First-principles data

HSE06 on r2SCAN geometries run on amorphous oxide with a metal composition of In:Ga:Zn = 5:1:6, In atom (bonded to 5 O; 3.72 Å from the defect) at an O vacancy holding one H (charge +1; as H on metal; the missing O was bonded to 1 In, 1 Ga and 2 Zn; nearest metals Ga at 1.8 Å, Zn at 2.0 Å, In at 2.1 Å, Zn at 2.7 Å and Zn at 3.0 Å) (remark: such values missed their lab check, which had only other elements; a learned potential made the glass) finished: nuclear quadrupole interaction constant C_Q(¹¹⁵In) = 293 MHz
transition-state theory on HSE06-D3(BJ)//r2SCAN+rVV10 with a ωB97M-V cluster correction run on H-terminated Ge(111) (one H per surface Ge atom), etch step (*Ge)3GeF + HCl(g) → (*Ge)2GeClF + *GeH (HCl breaking the Ge-Ge back bond), 1.25 nm² cell (remark: r2SCAN+rVV10 missed its lab check on barriers) finished: log10 of the forward rate per vacant site (s⁻¹) from the gas at a reactant partial pressure of 1 Torr and 25 °C = -28.0, log10 of the forward rate per vacant site (s⁻¹) from the gas at a reactant partial pressure of 1 Torr and 250 °C = -14.7, log10 of the forward rate per vacant site (s⁻¹) from the gas at a reactant partial pressure of 1 Torr and 600 °C = -7.5, log10 of the rate constant in s⁻¹ for passage from the adsorbed state through the TS at 25 °C = -23.2, log10 of the rate constant in s⁻¹ for passage from the adsorbed state through the TS at 250 °C = -8.0, log10 of the rate constant in s⁻¹ for passage from the adsorbed state through the TS at 600 °C = 0.1
HSE06 ΔSCF on r2SCAN+rVV10 geometries run on bare (0001) surface of α-Al₂O₃, C atom (in C5H7O2; bonded to 3 H and C; one of 2 alike) of reacted acetylacetone (enol) (split into C5H7O2 (on Al) and H (on O)), coverage 0.73 per nm² (remark: not checked against measurements; other products may be lower) finished: shift in carbon 1s binding energy from that of carbon bonded to 3 H and one C and lying 1.50 Å from its heavy neighbour in gaseous acetylacetone (Hacac) = -0.54 eV
B3LYP-D4/C-PCM run on the third intermediate in the aqueous cleavage of the Si-O bond of Si(NH2)2(OH)-OSiH3 (a cluster model of silicon oxynitride) by HF2⁻, 3 further explicit waters, etchant at 1 mol/L, associative path; at this point: adduct finished: length of the Si–O bond to the leaving group = 1.775 Å, Si–F distance to the incoming group = 1.718 Å, bond angle between the newly attached and departing groups = 91 deg